First-principles data

HfCl4 on the clean diamond(100)-(2×1) surface with symmetric dimers (molecularly adsorbed at 0.99 per nm²) was studied in r2SCAN+rVV10 (remark: a lower magnetic state wasn't used), where its net atoms-in-molecules (Bader) charge on the adsorbate equals 0.27 e and its vacuum level shift ΔE_vac due to adsorption equals 0.29 eV.